Simulation summary

| compound | symmetry | case | method | remark | result |
|---|---|---|---|---|---|
| monoclinic Y2O3 (yttrium oxide) | P2_1/m | biaxial ε∥ = -0.75%, (010) plane | DFT (LDA) | - | conduction-band effective mass 0.95 m0 |
| monoclinic Si5GeN8 | Pm | biaxial ε∥ = -1.5%, (001) plane | DFT (r2SCAN) | doubtful | E(ε) − E(0) 7.562 meV/atom |